zinc-blende Si0.5Ge0.5, Mn substituting for Si (Mn_Si), an ordered alloy, charge +1, spin 1, about Td symmetry, nucleus: Mn with 4 Ge at 2.51 Å, part of the defect and with the most spin
functional: DD-PBE0 on HSE06 geometries
remark: not checked against measurements; may be spin-contaminated
manganese-55 quadrupolar coupling constant: 0.00 MHz